DFT results

## Nb [Im-3m], suspended (110)-oriented film, 3.05 nm in thickness,, 13-layer slab at 300 K, current in the [1-1-1] direction
RPBE on rescaled r²SCAN geometries results
remark: not checked against measurements
ballistic conductance per width: 58.2 G₀/nm
ballistic conductance per cross-sectional area: 1.47 ×10¹⁵ S/m²
ratio to the bulk's ballistic conductance per area: 0.799
ratio to the bulk's conductivity (at the same constant relaxation time): 0.666

## boron- and lanthanum-codoped wurtzite AlN, with 12.5% and 12.5% of cation sites occupied, respectively, unstressed single-domain crystal, disorder represented by a single Al<sub>36</sub>B<sub>6</sub>La<sub>6</sub>N<sub>48</sub> quasirandom cell
HSE results
remark: the same calculation in r2SCAN+rVV10 missed its lab check; uncertain, as one strain is very soft
piezoelectric constant d33: 8.3 pm/V
piezoelectric constant d31: -3.4 pm/V
piezoelectric constant d15: -8.4 pm/V

## amorphous gallium-zinc oxide (2:1 Ga:Zn), O atom (bonded to 2 Ga and 2 Zn; 3.87 Å from the defect) at an O vacancy holding one H (charge +1; as H on metal; the missing O was bonded to 3 Ga; nearest metals Ga at 1.8 Å, Ga at 2.0 Å, Ga at 2.3 Å, Zn at 3.2 Å and Ga at 3.3 Å)
LAK on r²SCAN geometries results
remark: such values missed their lab check; a learned potential made the glass; the sign means little, as η is near 1
quadrupole coupling C_Q of ¹⁷O: -2.23 MHz

## disordered RuO<sub>2</sub> layer on Ru(0001), with 3.8 OH per nm² (a model of ruthenium's native oxide), MoCl5 adsorbed on a full inhibitor layer of bis(dimethylamino)dimethylsilane (bound by SiMe2(NMe2)2 + H* → SiC4H12N* + C2H7N; 1.9 per nm²), 1.57 nm² periodic slab model
r²SCAN+rVV10 results
remark: not checked against measurements; one patch of a glass that a learned potential made; the adsorbed precursor is ionized, so this holds only at about one per cell
molecular adsorption energy (negative if bound): -0.99 eV